Task: estimate the HSE06 result for HgNa4P2 [R-3m] (remark: doubtful: it includes the strain energy of another functional's geometry).
Answer: formation energy -0.40 eV/atom

Task: estimate the PBEsol+D3(BJ) result for HgAuLa2Si2 [P-6m2] (remark: doubtful: it includes the strain energy of another functional's geometry).
Answer: formation energy -0.72 eV/atom